Simulation summary

Calculations on an O atom (bonded to 2 In, 1 Ga and 1 Zn; 3.22 Å from the defect) at interstitial H (charge -1; as H on metal; nearest metals Zn at 1.7 Å, In at 2.1 Å, Zn at 2.9 Å, Ga at 3.0 Å and In at 3.2 Å) in amorphous InGaZnO4 with LAK on r²SCAN geometries (remark: such values missed their lab check; a learned potential made the glass; usually not the lowest form at this charge; includes a lasting rearrangement of the glass) yield a ¹⁷O quadrupole coupling constant (C_Q) of -2.08 MHz.
With LAK on r²SCAN geometries, we obtain for an O atom (bonded to 3 In; 3.70 Å from the defect) at interstitial H (charge -1; as a hydroxyl; nearest metals Zn at 2.6 Å, In at 2.7 Å, In at 2.7 Å, Zn at 2.9 Å and In at 2.9 Å) in amorphous indium gallium zinc oxide with an atomic ratio of In:Ga:Zn = 2:1:2 (remark: such values missed their lab check; a learned potential made the glass; it may ionize in a larger cell; metals trap two of the electrons, and in HSE06 such forms are almost never as stable as charge +1) a ¹⁷O quadrupole coupling constant (C_Q) of 4.39 MHz.
With LAK on r²SCAN geometries, we obtain for an O atom (bonded to 3 In; 3.77 Å from the defect) at interstitial H (charge +1; as a hydroxyl; nearest metals Zn at 2.2 Å, In at 2.5 Å, In at 2.6 Å, In at 2.7 Å and In at 2.9 Å) in amorphous indium gallium zinc oxide with an atomic ratio of In:Ga:Zn = 10:1:1 (remark: such values missed their lab check; a learned potential made the glass) a ¹⁷O quadrupole coupling constant (C_Q) of 2.14 MHz.
With HSE06 on r²SCAN geometries, we obtain for an O atom (bonded to 1 Ga and 2 Zn at 1.76 to 1.93 Å) in amorphous indium gallium zinc oxide with an atomic ratio of In:Ga:Zn = 2:1:1 (defect-free quenched configuration #7) (remark: such values missed their lab check; a learned potential made the glass) a ¹⁷O quadrupole coupling constant (C_Q) of 4.89 MHz.
With LAK on r²SCAN geometries, we obtain for an O atom (bonded to 1 In, 1 Ga and 1 Zn; 2.87 Å from the defect) at interstitial H (charge -1; as H on metal; nearest metals In at 1.7 Å, Ga at 2.5 Å, Ga at 2.6 Å, Zn at 3.2 Å and Ga at 3.3 Å) in amorphous In-Ga-Zn oxide (In:Ga:Zn = 2:2:1) (remark: such values missed their lab check; a learned potential made the glass; usually not the lowest form at this charge; includes a lasting rearrangement of the glass; the sign means little, as η is near 1) a ¹⁷O quadrupole coupling constant (C_Q) of 3.07 MHz.
With r2SCAN, we obtain for an O atom (bonded to 2 Ga; 2.92 Å from the defect) at an O vacancy holding one H (charge +1; as H on metal; the missing O was bonded to 3 Ga; nearest metals Ga at 1.9 Å, Ga at 2.2 Å, Ga at 2.3 Å, Ga at 3.3 Å and Ga at 3.7 Å) in Ga₂O₃ in the amorphous state (remark: such values missed their lab check; a learned potential made the glass) a ¹⁷O quadrupole coupling constant (C_Q) of -5.48 MHz and a quadrupole asymmetry parameter η of 0.77.
Calculations on an O atom (bonded to 1 In and 2 Ga at 1.82 to 2.16 Å) (the higher in coupling of 2 such) in a-InGaO (In:Ga = 1:1) (defect-free quenched configuration #1) with LAK on r²SCAN geometries (remark: such values missed their lab check; a learned potential made the glass) yield a ¹⁷O quadrupole coupling constant (C_Q) of 5.25 MHz.
With HSE06 on r²SCAN geometries, we obtain for an O atom (bonded to 2 In and 2 Ga; 3.50 Å from the defect) at interstitial H (charge -1; as H on metal; nearest metals Ga at 1.5 Å, In at 3.0 Å, In at 3.0 Å, Ga at 3.1 Å and Ga at 3.2 Å) in a-InGaO (In:Ga = 1:2) (remark: such values missed their lab check; a learned potential made the glass; usually not the lowest form at this charge) a ¹⁷O quadrupole coupling constant (C_Q) of -2.94 MHz.
Calculations on an O atom (bonded to 2 In and 1 Zn at 1.92 to 2.13 Å) in amorphous indium gallium zinc oxide with an atomic ratio of In:Ga:Zn = 3:1:2 (defect-free quenched configuration #2) with HSE06 on r²SCAN geometries (remark: such values missed their lab check; a learned potential made the glass; the sign means little, as η is near 1) yield a ¹⁷O quadrupole coupling constant (C_Q) of 5.70 MHz.
Calculations on an O atom (bonded to 1 In and 3 Zn at 1.95 to 2.14 Å) in amorphous In-Zn oxide (In:Zn = 1:3) (defect-free, quenched sample 2) with LAK on r²SCAN geometries (remark: such values missed their lab check; a learned potential made the glass; the sign means little, as η is near 1) yield a ¹⁷O quadrupole coupling constant (C_Q) of -1.93 MHz.
Calculations on an O atom (bonded to 2 In and 2 Zn; 3.50 Å from the defect) at an O vacancy (charge 0; the missing O was bonded to 2 In, 1 Ga and 1 Zn; nearest metals Ga at 1.7 Å, Zn at 1.7 Å, In at 2.5 Å, In at 3.0 Å and Ga at 3.5 Å) in amorphous indium gallium zinc oxide with an atomic ratio of In:Ga:Zn = 5:1:3 with LAK on r²SCAN geometries (remark: such values missed their lab check; a learned potential made the glass) yield a ¹⁷O quadrupole coupling constant (C_Q) of -0.89 MHz.
With r2SCAN, we obtain for an O atom (neighbours Ga at 1.84 Å (which has 5 O), Zn at 1.96 Å (4 O), In at 2.10 Å (5 O); 2.51 Å from the defect) at an O vacancy holding one H (charge -1; as H on metal; the missing O was bonded to 3 Ga; nearest metals In at 1.6 Å, Zn at 1.7 Å, In at 2.6 Å, Ga at 2.7 Å and Zn at 3.9 Å) in amorphous indium gallium zinc oxide with an atomic ratio of In:Ga:Zn = 1:2:1 (remark: such values missed their lab check; a learned potential made the glass; metals trap two of the electrons, and in HSE06 such forms are almost never as stable as charge +1; the sign means little, as η is near 1) a ¹⁷O quadrupole coupling constant (C_Q) of 2.88 MHz and a quadrupole asymmetry parameter η of 0.87.